{"compound": "CaNiBN", "space_group": "P4/nmm", "system": "anion: N", "method": "r2SCAN meta-GGA", "energy change on hydrolysis to give NH3 [eV per H₂O]": -2.99}